Calculated properties

TiNbCN (Pmma) by r2SCAN+rVV10 => electronic DOS in a window of about ±0.2 eV centered on the Fermi energy 0.315 states/eV per atom
tetragonal MgCu2Ga intermetallic (P4/mmm, #123), shear strain of +1.2% between the [100] and [001] directions by r²SCAN => mean nearest-neighbour distance 2.626 Å, shortest Ga–neighbor distance in the first coordination shell 2.626 Å, longest center-to-vertex distance in the Ga coordination polyhedron 2.879 Å